compound  case  theory  remark  Ga segregation energy relative to the film centre, negative when favourable [eV per Ga]
free-standing α-Al$_2$O$_3$(0001) thin film (corundum, R-3c, 7 cation layers)  2×2 periodicity, unpassivated, Ga substituted for Al at 1 per 78 Å² cell in cation layer 2 from the surface, orientation indexed to a = 4.8 Å, b = 4.8 Å, c = 13.0 Å  r²SCAN+rVV10  this method missed its lab check  0.027